compound	symmetry	functional	result
hexagonal TmZnAl	P63/mmc	DFT-r2SCAN	electron occupation of the 5d subshell per thulium atom 2.4; centre of gravity of the occupied Tm 5d states with respect to the Fermi energy -2.09 eV; electron occupation of the 3d subshell per zinc atom 9.9; centre of gravity of the occupied Zn 3d states with respect to the Fermi energy -7.39 eV; electron occupation of the 3p subshell per aluminum atom 2.8; centre of gravity of the occupied Al 3p states with respect to the Fermi energy -2.27 eV
Ra3Co(CN)3	P63/m	DFT-r2SCAN	electron occupation of the 3d subshell per cobalt atom 7.8; Co 3d-band center vs. VBM (occupied states) -2.07 eV; electron occupation of the 2p subshell per carbon atom 2.7; C 2p-band center vs. VBM (occupied states) -5.40 eV; electron occupation of the 2p subshell per nitrogen atom 3.9; N 2p-band center vs. VBM (occupied states) -5.11 eV
orthorhombic BiRuO4	Cmcm	DFT-r2SCAN	electron occupation of the 2p subshell per oxygen atom 4.9; O 2p-band center vs. VBM (occupied states) -3.74 eV
triclinic C16H15ClN2O2S	P-1	r2SCAN+rVV10	electron occupation of the 2p subshell per carbon atom 2.7; C 2p-band center vs. VBM (occupied states) -4.60 eV; electron occupation of the 1s subshell per hydrogen atom 0.6; H 1s-band center vs. VBM (occupied states) -5.50 eV; electron occupation of the 2p subshell per oxygen atom 4.8; O 2p-band center vs. VBM (occupied states) -3.78 eV
orthorhombic Cu4TeS3	Pmn21	DFT-r2SCAN	electron occupation of the 3p subshell per sulfur atom 4.9; centre of gravity of the occupied S 3p states with respect to the Fermi energy -3.61 eV
Y6Ge2C	P21/c	DFT-r2SCAN	electron occupation of the 4d subshell per yttrium atom 1.9; centre of gravity of the occupied Y 4d states with respect to the Fermi energy -1.87 eV; electron occupation of the 4s subshell per germanium atom 1.4; centre of gravity of the occupied Ge 4s states with respect to the Fermi energy -8.51 eV; electron occupation of the 4p subshell per germanium atom 3.3; centre of gravity of the occupied Ge 4p states with respect to the Fermi energy -2.26 eV
tetragonal CaAgSn2	P4/mmm	DFT-r2SCAN	electron occupation of the 4d subshell per silver atom 9.8; centre of gravity of the occupied Ag 4d states with respect to the Fermi energy -4.83 eV; electron occupation of the 5s subshell per tin atom 1.7; centre of gravity of the occupied Sn 5s states with respect to the Fermi energy -7.08 eV; electron occupation of the 5p subshell per tin atom 3.0; centre of gravity of the occupied Sn 5p states with respect to the Fermi energy -2.58 eV
orthorhombic Pd2S3	Cmcm	r2SCAN+rVV10	electron occupation of the 4d subshell per palladium atom 8.9; Pd 4d-band center vs. VBM (occupied states) -3.39 eV; electron occupation of the 3p subshell per sulfur atom 4.3; S 3p-band center vs. VBM (occupied states) -4.38 eV
orthorhombic Ba2FeAs2	Ibam	r2SCAN+rVV10	electron occupation of the 5p subshell per barium atom 6.0; centre of gravity of the occupied Ba 5p states with respect to the Fermi energy -13.95 eV; electron occupation of the 3d subshell per iron atom 6.6; centre of gravity of the occupied Fe 3d states with respect to the Fermi energy -3.32 eV; electron occupation of the 4s subshell per arsenic atom 1.8; centre of gravity of the occupied As 4s states with respect to the Fermi energy -10.42 eV
hexagonal Ti6CuBi2	P-62m	DFT-r2SCAN	electron occupation of the 6p subshell per bismuth atom 3.8; centre of gravity of the occupied Bi 6p states with respect to the Fermi energy -3.69 eV
monoclinic La4Sb2PS	P2/m	r2SCAN+rVV10	electron occupation of the 5d subshell per lanthanum atom 2.0; electron occupation of the 4f subshell per lanthanum atom 0.2; centre of gravity of the occupied La 4f states with respect to the Fermi energy -1.97 eV; electron occupation of the 5s subshell per antimony atom 1.5; centre of gravity of the occupied Sb 5s states with respect to the Fermi energy -8.92 eV; electron occupation of the 5p subshell per antimony atom 3.7
rhombohedral La5Fe2B6	R-3m	DFT-r2SCAN	electron occupation of the 2p subshell per boron atom 2.4; centre of gravity of the occupied B 2p states with respect to the Fermi energy -4.33 eV